formula; symmetry; system; functional; result
BaTaO2N; P4/mmm; (201) surface; r²SCAN+rVV10; IP 4.60 eV
NaCuO; I4/mmm; -; r2SCAN; formation energy -1.12 eV per atom
spinel Y2CdSe4(310) slab; Fd-3m; -; r²SCAN+rVV10; surface energy 0.75 J m⁻²
Na3Sc2Pb3(10-12) slab; P63/mcm; -; r2SCAN; work function 3.40 eV